Simulation summary

We ran DFT-r2SCAN on Al₂SiO₅ (C2/c) and found that its D_calc is 3.71 g/cm³, its energy above the convex hull of competing phases is 33 meV/atom and its cohesive energy Ec is 6.42 eV/atom. When Al2SiO5 (andalusite, Pnnm) is measured, the density is 3.18 g/cm³.

We ran DFT-r2SCAN on BaNi₂P₈ (Fm-3m) and found that its D_calc is 3.95 g/cm³, its energy above the convex hull of competing phases is 200 meV/atom, its cohesive energy Ec is 3.84 eV/atom and its DOS at EF is 0.89 per eV per atom.

When La₃Sc(BO₃)₄ (P-1) is calculated with DFT-r2SCAN, the D_calc is 4.66 g/cm³ and the cohesive energy Ec is 7.02 eV/atom.

We ran DFT-r2SCAN on Lu₃Mg₃Pt₄Bi₅ (I-4m2) and found that its D_calc is 10.83 g/cm³, its energy above the convex hull of competing phases is 50 meV/atom, its cohesive energy Ec is 4.29 eV/atom and its DOS at EF is 0.122 per eV per atom.

We ran r²SCAN+rVV10 on Ba11InSb2As7 (Iba2) and found that its D_calc is 5.38 g/cm³, its energy above the convex hull of competing phases is 29 meV/atom and its cohesive energy Ec is 3.86 eV/atom.

When PbYMn₂Te₈ (P4mm) is calculated with r²SCAN+rVV10, the D_calc is 6.26 g/cm³, the energy above the convex hull of competing phases is 71 meV/atom, the cohesive energy Ec is 3.44 eV/atom and the DOS at EF is 0.42 per eV per atom.

We ran r²SCAN+rVV10 on RuOs₃Ge₄ (R3) and found that its D_calc is 13.80 g/cm³, its energy above the convex hull of competing phases is 151 meV/atom and its cohesive energy Ec is 6.08 eV/atom.

We ran r²SCAN+U on V₃B₇O₁₃I (F-43c) and found that its D_calc is 4.07 g/cm³ and its energy above the convex hull of competing phases is -15 meV/atom.

When CsGaP₂ (P2₁2₁2₁) is calculated with DFT-r2SCAN, the D_calc is 3.94 g/cm³, the energy above the convex hull of competing phases is 14 meV/atom and the cohesive energy Ec is 3.14 eV/atom.

We ran r²SCAN+U on K4Cu3O2(BO3) (Pmmn) and found that its D_calc is 3.08 g/cm³ and its energy above the convex hull of competing phases is 46 meV/atom.

We ran DFT-r2SCAN on TaMoN (P4/nmm) and found that its D_calc is 13.02 g/cm³, its energy above the convex hull of competing phases is 20 meV/atom and its DOS at EF is 0.24 per eV per atom.

When La3Th2As5 (I4/mmm) is calculated with r²SCAN+rVV10, the D_calc is 7.38 g/cm³, the energy above the convex hull of competing phases is 12 meV/atom, the cohesive energy Ec is 5.81 eV/atom and the DOS at EF is 0.35 per eV per atom.

We ran DFT-r2SCAN on InTi₃N₂ (P6₃/mmc) and found that its D_calc is 6.25 g/cm³, its energy above the convex hull of competing phases is 19 meV/atom, its cohesive energy Ec is 5.78 eV/atom and its DOS at EF is 0.54 per eV per atom.

When NaTaMoO₆ (P1) is calculated with r²SCAN+U, the D_calc is 5.74 g/cm³ and the energy above the convex hull of competing phases is 55 meV/atom.

When Sc₃ZnN (Pm-3m) is calculated with DFT-r2SCAN, the D_calc is 4.21 g/cm³, the energy above the convex hull of competing phases is 11 meV/atom, the cohesive energy Ec is 4.77 eV/atom and the DOS at EF is 0.23 per eV per atom.

We ran DFT-r2SCAN on CoIrSb₆ (Pmmn) and found that its D_calc is 8.36 g/cm³, its energy above the convex hull of competing phases is 9 meV/atom and its cohesive energy Ec is 3.65 eV/atom.